| Formula | System | Theory | Remark | Result |
|---|---|---|---|---|
| aqueous equilibrium [Sr(H2O)9]²⁺ + C2H4O7P2⁴⁻ ⇌ [Sr(C2H4O7P2)(H2O)5]²⁻ + 4 H2O | ligand, in any protonation state: 1-hydroxyethane-1,1-diphosphonate | LC-ωPBE-D3(BJ)/SMD//B3LYP-D4 with no outer waters | the same calculation in ωB97M-V/SMD missed its lab check; the method's mean absolute error on like measurements is 8.8 log units | log10 of the complex formation constant at 25 °C 20.8 |
| Si$_3$N$_4$ with an amorphous structure | reaction Si-N + HF → Si-F + H-N of one molecule with one Si-N bond, adsorbate-free starting structure, one typical 1.74 Å bond, first shell of the target Si: 4 N, of the leaving N: 3 Si at 93° and 145° to the bond | r2SCAN+rVV10 | a learned potential made the glass | partial charge of the attacked silicon from Bader analysis 3.04 e; Bader charge on the leaving N atom -2.31 e |